DFT results

orthorhombic Rb3TlGa4Se4Te4 [C222, orthorhombic] was studied in DFT-LDA (remark: doubtful), where its electron effective mass equals 0.29 m_e.
trigonal HfSiC2 [P3m1, trigonal] was studied in WC, where its electron effective mass equals 0.32 m_e.
An ultrathin sheet of tetragonal cadmium dichloride (CdCl2) [P-4m2, tetragonal] (1-layer slab) was studied in r2SCAN+D3(BJ), where its electron effective mass equals 0.56 m_e.
Within GLLB-SC, orthorhombic ordered GaP0.4As0.6 [Imm2, orthorhombic] is found to have an electron effective mass of 0.08 m_e.